Computed values

| Compound | Symmetry | System | Method | Remark | Result |
|---|---|---|---|---|---|
| La₉Ga₄ | No. 87 | - | HSE12s | - | density of states within about 0.4 eV of the Fermi level 0.789 states/eV per atom |
| RuIrCo3 | Imm2 | (010) surface, 7.1 Å film | HSE06 | - | density of states within about 0.2 eV of the Fermi level 0.380 states/eV per atom; spin polarisation near the Fermi level -28.78 %; largest spin moment on one atom 2.226 μB |
| HfPd₆In | No. 123 | neutral antisite Pd on the Hf sublattice, 32-atom cell, chemical potentials of the pure elements | PBEsol+SOC | - | defect formation energy 4.17 eV |
| Ta₁₁TiSn₂Pb₂ | No. 5 | - | HSE06 | doubtful: it includes the strain energy of another functional's geometry | energy of mixing from Ti6SnPb and Ta6SnPb in the F4132 structure 3.911 meV/atom |
| Ag₂AlTe₃ | No. 9 | Sb substituting for Te (site 3 of 3), 1 in every 18 substituted | r2SCAN+SOC | doubtful: it includes the strain energy of another functional's geometry | substitution energy 0.93 eV |
| Li6Zn5Sn | Immm | - | AM05 | doubtful: it relaxed to a cell whose proportions differ from the given one's by over 8% | theoretical band gap 0.00 eV |
| AuGa | No. 194 | (11-20) face, 3.8-Å-thick slab | PET-OMat-S (machine-learned potential) | - | surface energy 0.63 J/m² |
| RhTeBr | No. 12 | 2D slab, 2 monolayers | LDA | - | ionization potential 5.36 eV |
| RbKZnGe | No. 38 | neutral Ge-site vacancy (site 1 of 2), 32-atom cell, chemical potentials of the pure elements | r²SCAN | - | defect formation energy 2.24 eV |
| Al3BAs3P | Cm | - | PET-MAD-S 1.6 (machine-learned potential) | - | volume 19.8 Å³ per atom |
| Zr₂Co₂Al | No. 127 | - | PBEsol | - | theoretical band gap 0.00 eV |
| Li2Ba2SbBi | P-6m2 | (11-20) surface, 9.8 Å film | HSE06 | - | theoretical smallest direct gap 1.122 eV |